First-principles data

[PBE with harmonic transition-state theory and trapping] hydrogen dissolved in W alloyed with 20 ppm Zr at 265 °C: log10 of the apparent diffusivity in m²/s = -8.553, log₁₀ of the permeability Φ in mol/(m·s·Pa^0.5) = -18.17
[r2SCAN+rVV10] PbTlOF (P4/nmm): formation energy = -1.55 eV/atom
[r2SCAN+rVV10] LaBiOSeS (P4/nmm): density = 6.63 g/cm3, energy relative to the most stable decomposition products = 36 meV/atom, cohesive energy (E_coh) = 5.00 eV/atom
[VASP (r2SCAN)] GaAs containing 1.1×10¹⁵ zinc atoms per cm³ and subjected to +0.51% strain: EB = 21.9 meV, root mean square (RMS) radius = 4.30 nm, impurity freeze-out temperature = 52.1 K
[HSE (33% exact exchange) defect energies in mass action] Na-doped (10^18.5 cm⁻³) SnS alloyed with 10% SnSe and grown at 300 °C with an anion share of 0.85 (remark: in holes, at the solubility limit): common logarithm of the doping limit per cubic centimetre = 19.04
[r2SCAN+rVV10] KLaPt4 (R-3m), (0001) surface: surface energy = 0.96 J/m^2
[r²SCAN] Cs2S2O6 (cesium dithionate) (P63mc): density = 3.47 g/cm3, energy relative to the most stable decomposition products = 18 meV/atom, cohesive energy (E_coh) = 4.22 eV/atom; vs experiment: Cs2S2O6 (hexagonal): density 3.503 g/cm³ (293 K, X-ray)
[GGA-PBEsol] Ac2AsO2 (Cmce): magnetic moment = 0.00 Bohr magnetons per atom
[GGA-PBE] Rh5ZrKAs2(0 0 1) surface (P4/mmm), same facet, different termination: surface energy = 0.48 J/m^2
[r²SCAN] ZnBaBr4 (I41/a): ion-clamped dielectric constant (r²SCAN) = 3.36
[r²SCAN] BaSc5Ru4 (P4/nmm): volume = 23.4 Å³/atom
[GGA-PBE] Os3YB2 (P6/mmm): volume = 13.5 Å³/atom
[r²SCAN] Al6Sc (Cmmm): density = 2.94 g/cm3, energy relative to the most stable decomposition products = 29 meV/atom, cohesive energy (E_coh) = 3.90 eV/atom, electronic DOS g(EF) = 0.35 per eV per atom
[r²SCAN] Cu2Ba3H8 (R-3m): formation energy = -0.47 eV/atom
[VASP (PBEsol with hybrid band edges)] InAs with 47% GaAs, doped with 10^19.15 cm⁻³ Be, grown at 750 °C with anion share 0.7: log10 of the p-type carrier density in 1/cm³ = 19.15, acceptor level above the valence band maximum = 0.0173 eV, log10 of the compensating charge concentration in cm⁻³ = 16.72, dopant supersaturation = -0.169 eV
[HSE06] Cu4BaSe3 (R-3m): computed Eg (direct) = 0.60 eV
[GGA-PBE] Th2CN (I41/amd): volume = 18.4 Å³/atom
[the free ion's multiplets] MgZn2-type Mg2Eu: μ_eff (free f ion, 300 K) = 7.9 Bohr magnetons
[r²SCAN] Nd4O4Se3 (Amm2): density = 6.60 g/cm3, energy relative to the most stable decomposition products = -21 meV/atom; vs experiment: density 6.86 g/cm³ (X-ray density)
[r²SCAN] ThAl2CaO6 (Pmc21): formation energy = -3.55 eV/atom
[r2SCAN+rVV10] RhNiP(1 0 1) surface (P4/nmm), ISPIN = 1: workfunction = 4.81 eV
[r2SCAN+rVV10] ZrSbH (P4/nmm): volume = 15.7 Å³/atom
[PET-MAD corrected by r2SCAN, by classical dynamics] BaNa4O3 (C2/m), element: Na, temperature: 600, vacancies: 2: base-10 logarithm of the sodium tracer diffusivity D* (or its upper bound) at 600 K and 2% vacancies on the Na sublattice, by MD using a DFT-corrected machine-learning potential = -5.64 cm²/s, log σ_ion (or upper bound) for Na at T = 600 K and 2% Na-site vacancy concentration = -0.07 log₁₀ of S/cm, activation energy of sodium self-diffusion with 2% vacancies on the sodium sublattice from molecular dynamics with a DFT-corrected interatomic potential = 0.24 eV
[HSE06] HfNF (Fddd): computed Eg (direct) = 4.29 eV